Calculated properties

compound & space group & case & theory & result \\
\hline
Pb$_{2}$OSe & I-42d, tetragonal & - & HSE06 & calculated min. direct gap 0.705 eV; m$_{h}$* (harmonic average over directions) 0.590 m_e \\
Ga$_{2}$TeS & P-3m1, trigonal & shear strain of +6.75% between the [1-100] and [0001] directions & evGW0@r2SCAN & calculated min. direct gap 1.777 eV \\
GeSi$_{3}$ & R3m, rhombohedral & - & HSE06 & calculated min. direct gap 1.814 eV \\
Ti$_{2}$Pt$_{2}$GeSi & R3m, rhombohedral & -2.25% strain applied along the [0001] axis & GW (G₀W₀@r2SCAN) & calculated min. direct gap 1.785 eV \\
Pb4CdSTe4 & R-3m & +1.6% biaxial strain in the (0001) plane & DD-r2SCANH & calculated min. direct gap 1.093 eV \\
BaSeSO$_{6}$ & R3, rhombohedral & biaxial ε$_{∥}$ = +1.6%, (0001) plane & LDA & calculated min. direct gap 3.947 eV \\
Al$_{5}$PBi$_{2}$Sb$_{2}$ & R3m, rhombohedral & biaxial ε$_{∥}$ = +1.6%, (0001) plane & HISS & calculated min. direct gap 0.726 eV; strain energy per atom 5.761 meV atom⁻¹; mean biaxial stress (tension positive) 2.005 GPa \\
HfSSe & P3m1, trigonal & - & r2SCAN+D3(BJ)+SOC & calculated min. direct gap 1.037 eV \\